| Crystal | Case | Functional | Remark | Vacuum potential energy step change from the unmodified surface, relative to the deep-slab potential [eV] |
|---|---|---|---|---|
| initially clean m-HfO2(-111) with an adsorbed HBr density of 3.1 × 10¹⁴ cm⁻² | surface unit cell of 1.31 nm² | RPBE//r2SCAN+rVV10 | a rebuilt layer, which a real surface needn't reach | 0.48 |